First-principles data

Formula & Space group & System & Theory & Remark & Result \\
\hline
BaSr2Pd2 & Cmc21 & (100) surface, 6.7 Å film & HSE & doubtful: it includes the strain energy of another functional's geometry & surface energy 0.55 J/m2 \\
MgRuNi₂C & P4/mmm & - & r²SCAN+rVV10 & doubtful: the average over energy may be far from the value at the Fermi level itself, and can even change the other way & density of states within about 0.4 eV of the Fermi level 0.431 states/eV per atom \\
(101̄0) Sc₃Zn₄Si₂ surface & P6̄2m & 11.1 Å film & HISS & doubtful: it includes the strain energy of another functional's geometry & surface energy 1.62 J/m2 \\
Ti2FeRh2CuAl2 & P-4m2 & neutral Fe-on-Cu antisite, 32-atom cell & r²SCAN & - & mean outward shift of the defect site's first shell of neighbours -0.032 Å; largest shift of a host atom 0.045 Å \\
MgVI₄ & P2/m & freestanding sheet, 2 layers & LDA & - & net moment 0.50 μB/atom \\
Ta₂Rh & I4/mcm & - & PET-OMAD-S (machine-learned potential) & without LO-TO splitting & top optical phonon 308 cm-1 \\
(100) Ni₂Cu₁₃ surface & P1̄ & 8.1 Å film & r²SCAN & - & computed band gap 0.00 eV \\
ordered Ba₂PdTe₀.₅S₀.₅ & Imma & - & r²SCAN & - & mean electron mass 0.63 m_e \\
chalcopyrite CuBSe₂ & - & point defect Pt_Cu, 1 in 10 & r²SCAN+rVV10 & - & net spin moment of the cell 1 μB; largest spin moment on one atom 0.393 μB \\
Nb₂VCr & Cmmm & - & GGA-PBEsol & - & volume 14.8 Å³/atom \\
(010) La₂NiGaSi₂ surface & Imm2 & 8.4 Å film & r²SCAN & - & density of states within about 0.2 eV of the Fermi level 0.506 states/eV per atom \\
TiVW & P4/nmm & - & PET-OMAD-S (machine-learned potential) & - & energy of formation 0.00 eV/atom \\